First-principles data

| Formula | Space group | Case | Method | Remark | Result |
|---|---|---|---|---|---|
| eta-TiNi3 | P63/mmc | r2SCAN structure | DFT-r2SCAN | - | mean Fermi velocity 3.83 ×10⁵ m/s |
| thermal ALD of Rh on Rh(111) using sequential pulses of Rh(C2H4)2(acac), O2 and CH3OH | - | doses: 10 Pa for 2 s then 100 Pa for 10 s then 100 Pa for 10 s, with 5 s purges, acac: acetylacetonate | a mean-field microkinetic model on RPBE//rev-vdW-DF2 (worse than guessing on published processes) | this model missed its lab check; depends on steps whose barriers are unknown; the model has no sink for the precursor's carbon, so any that stays limits growth; etching; that may be false, as this functional puts deposition too far uphill; the outcome rests on a by-product's vapour pressure, which is very unsure; etching may be this functional's error | net Rh growth per cycle (400 °C) -1.5 atoms/nm² |
| the gas-phase dissociative electron attachment e⁻ + Ta(NtBu)(OH)3 → Ta(NtBu)(OH)2 + OH⁻ | - | - | PBE0-D3(BJ)//ωB97X-D3(BJ) | not checked against measurements | thermochemical threshold energy at 0 K 3.74 eV |
| the gas-phase dissociation Ti(OiPr)3 → Ti(OiPr)2 + OiPr | - | - | ωB97M-V//ωB97X-D3(BJ) | not checked against measurements | bond dissociation energy at 0 K 4.66 eV |